Simulation summary

monoclinic AuInS (space group #14) (300 K) was studied in r2SCAN, where its 50% quantile of the κL-weighted phonon frequency distribution for a 100 nm grain size equals 43 1/cm and its 90% quantile of the κL-weighted phonon frequency distribution for a 100 nm grain size equals 101 1/cm.

Within r2SCAN, GeNb2O6 (space group R3m) (at 300 K) is found to have a 50% quantile of the κL-weighted phonon frequency distribution for a 100 nm grain size of 60 1/cm and a 90% quantile of the κL-weighted phonon frequency distribution for a 100 nm grain size of 221 1/cm.

Within r2SCAN+rVV10, rhombohedral CsTmS2 (space group #166) (600 K) is found to have a 50% quantile of the κL-weighted phonon frequency distribution for a 100 nm grain size of 57 1/cm and a 90% quantile of the κL-weighted phonon frequency distribution for a 100 nm grain size of 114 1/cm.

Within r2SCAN, cubic AgCr4SnSe8 (space group #216) (600 K) is found to have a 50% quantile of the κL-weighted phonon frequency distribution for a 100 nm grain size of 42 1/cm and a 90% quantile of the κL-weighted phonon frequency distribution for a 100 nm grain size of 113 1/cm.

Within r2SCAN, orthorhombic YScSe3 (space group #62) (300 K) is found to have a 50% quantile of the κL-weighted phonon frequency distribution for a 100 nm grain size of 60 1/cm and a 90% quantile of the κL-weighted phonon frequency distribution for a 100 nm grain size of 183 1/cm.

monoclinic Ca3Al2As4 (space group #15) (300 K) was studied in r2SCAN, where its 50% quantile of the κL-weighted phonon frequency distribution for a 100 nm grain size equals 62 1/cm and its 90% quantile of the κL-weighted phonon frequency distribution for a 100 nm grain size equals 177 1/cm.

davidlloydite (Zn3(AsO4)2·4H2O) (300 K) was studied in r2SCAN, where its 50% quantile of the κL-weighted phonon frequency distribution for a 100 nm grain size equals 55 1/cm and its 90% quantile of the κL-weighted phonon frequency distribution for a 100 nm grain size equals 139 1/cm.

KNaS (space group Pnma) (at 300 K) was studied in r2SCAN, where its 50% quantile of the κL-weighted phonon frequency distribution for a 100 nm grain size equals 65 1/cm and its 90% quantile of the κL-weighted phonon frequency distribution for a 100 nm grain size equals 171 1/cm.

Within r2SCAN+U, V2OF4 (space group C2/c) (at 600 K) is found to have a 50% quantile of the κL-weighted phonon frequency distribution for a 100 nm grain size of 83 1/cm and a 90% quantile of the κL-weighted phonon frequency distribution for a 100 nm grain size of 275 1/cm.

orthorhombic Ca3In2As4 (space group #58) (600 K) was studied in r2SCAN+rVV10, where its 50% quantile of the κL-weighted phonon frequency distribution for a 100 nm grain size equals 49 1/cm and its 90% quantile of the κL-weighted phonon frequency distribution for a 100 nm grain size equals 170 1/cm.

Within r2SCAN+U, rhombohedral CoPdF6 (space group #148) (300 K) is found to have a 50% quantile of the κL-weighted phonon frequency distribution for a 100 nm grain size of 77 1/cm and a 90% quantile of the κL-weighted phonon frequency distribution for a 100 nm grain size of 187 1/cm.

Within r2SCAN, Ba5Ti2N6 (space group P-1) (at 300 K) is found to have a 50% quantile of the κL-weighted phonon frequency distribution for a 100 nm grain size of 42 1/cm and a 90% quantile of the κL-weighted phonon frequency distribution for a 100 nm grain size of 356 1/cm.

Within r2SCAN+rVV10, orthorhombic Ba2Se3 (space group #36) (300 K) is found to have a 50% quantile of the κL-weighted phonon frequency distribution for a 100 nm grain size of 39 1/cm and a 90% quantile of the κL-weighted phonon frequency distribution for a 100 nm grain size of 119 1/cm.

rhombohedral MoTeS (space group #160) (300 K) was studied in r2SCAN+rVV10, where its 50% quantile of the κL-weighted phonon frequency distribution for a 100 nm grain size equals 83 1/cm and its 90% quantile of the κL-weighted phonon frequency distribution for a 100 nm grain size equals 142 1/cm.

Within r2SCAN+U, rhombohedral nickel trifluoride (NiF3) (space group #148) (600 K) is found to have a 50% quantile of the κL-weighted phonon frequency distribution for a 100 nm grain size of 83 1/cm and a 90% quantile of the κL-weighted phonon frequency distribution for a 100 nm grain size of 157 1/cm.

Within r2SCAN+rVV10, PtAu2F8 (space group P-1) (at 300 K) is found to have a 50% quantile of the κL-weighted phonon frequency distribution for a 100 nm grain size of 43 1/cm and a 90% quantile of the κL-weighted phonon frequency distribution for a 100 nm grain size of 151 1/cm.